First-principles data

Task: estimate the Boltzmann equation in r2SCAN result for ilmenite NaO3Sb.
Answer: share of the lattice thermal conductivity that is tunnelling between modes at 300 K by the Boltzmann equation in r2SCAN 2.27 %, ratio of the best direction's lattice thermal conductivity to the worst's at 300 K by the Boltzmann equation in r2SCAN 3.82, lattice thermal conductivity in its worst direction at 300 K by the Boltzmann equation in r2SCAN 3.14 W/(m K), mean width of the phonons, as a share of their frequency, at 300 K by the Boltzmann equation in r2SCAN 1.34 % and mean lattice thermal conductivity in r2SCAN at 300 K 9.04 W/(m K)

Task: estimate the Boltzmann equation in r2SCAN, with Sn's mass set to 28.1 result for trigonal InO3Sn (P-31m) (temperature: 300, mass of: Sn, mass: 28.1).
Answer: share of the lattice thermal conductivity that is tunnelling between modes at 300 K by the Boltzmann equation in r2SCAN, with one element's mass changed 1.32 %, share of the heat-carrying phonons' scattering that is by four-phonon collisions at 300 K by the Boltzmann equation in r2SCAN, with one element's mass changed 5.2 %, free path beyond which half of the heat is carried at 300 K by the Boltzmann equation in r2SCAN, with one element's mass changed 229.6 nm, lattice thermal conductivity along a at 300 K by the Boltzmann equation in r2SCAN, with one element's mass changed 24.22 W/(m K), lattice thermal conductivity along b at 300 K by the Boltzmann equation in r2SCAN, with one element's mass changed 24.22 W/(m K) and lattice thermal conductivity along c at 300 K by the Boltzmann equation in r2SCAN, with one element's mass changed 9.91 W/(m K)

Q: What does DFT (r2SCAN) give for monoclinic PbS4Tl2Zr (C2/c)?
A: The formation energy is -1.06 eV per atom.

Task: estimate the DFT (r2SCAN) result for the (321) surface plane of tetragonal Au4Pd2Sr (I4/mmm).
Answer: surface energy 1.03 J/m²

Task: estimate the DFT (r2SCAN) result for Pd4Sn (I4/m).
Answer: bulk modulus 172 GPa

Task: estimate the DFT (r2SCAN) result for monoclinic As3Cd2Ge2P (C2).
Answer: formation energy -0.15 eV per atom

Task: estimate the DFT (r2SCAN) result for orthorhombic AlSSm2 (Cmcm) (remark: 4f moments left out).
Answer: net magnetic moment 0.00 μB per atom

Task: estimate the hybrid DFT (HSE06) result for rhombohedral AlB2LuO6 (R-3).
Answer: theoretical least direct gap 7.89 eV, theoretical band gap with spin-orbit coupling 7.76 eV, density 5.58 g/cm³ and energy above competing phases 16 meV/atom

Q: What does r2SCAN+rVV10, from the optical spectrum give for tetragonal Ti3W2 (P4_2/mnm)?
A: The plasma energy of the free electrons is 1.79 eV.

Q: What does r2SCAN's bands fitted to HSE06's (with spin-orbit coupling) give for orthorhombic BrCuSe3 (Pmna)?
A: The band gap of the bands used, in HSE06 with spin-orbit coupling is 1.79 eV.

Task: estimate the hybrid DFT (HSE06) result for Ag2CuSbS4 (I-4).
Answer: theoretical band gap 0.88 eV

Q: What does DFT (r2SCAN) give for tetragonal Al2MgN4Sn (I-42m)?
A: The theoretical band gap is 2.64 eV.

Q: What does hybrid DFT (HSE06) give for tetragonal O4ThTi (I4_1/amd)?
A: The volume is 14.8 Å³ per atom.

Q: What does phonons alone in PBEsol, at 300 K give for B1 ScSe?
A: The mean free path of electrons at 300 K is 2.4 nm.

Task: estimate the DFT (r2SCAN) result for the (110) surface plane of tetragonal AgInSe3Zn (I-42d).
Answer: ionization potential 5.79 eV

Q: What does hybrid DFT (HSE06) give for monoclinic IrO6Y2 (P2_1/c)?
A: The theoretical least direct gap is 1.85 eV.